Simulation summary

GaIn2BP4 (Pm) was studied in PBEsol, where its volume equals 19.9 Å³ per atom. LaCuZn2Al (Imm2) was studied in PBEsol, where its volume equals 18.5 Å³ per atom.